formula & symmetry & case & method & result \\
\hline
MnFe$_{2}$Co$_{9}$ & P4/mmm, #123 & - & MEAM (force field) & atomic volume 11 A^3/atom \\
YGaN$_{2}$ & R$\bar{3}$m, #166 & - & DFT (PBEsol) & atomic volume 12 A^3/atom \\
GeSi$_{5}$ & P3m1, #156 & +2% [0001] uniaxial strain & Tersoff (force field) & atomic volume 21 A^3/atom \\
GeAl & Cmmm, #65 & - & DFT (PBE) & density of states N(E) averaged over approximately E$_{F}$ ± 0.2 eV 0.438 states/eV per atom; mean Fermi speed 13.85 10⁵ m/s \\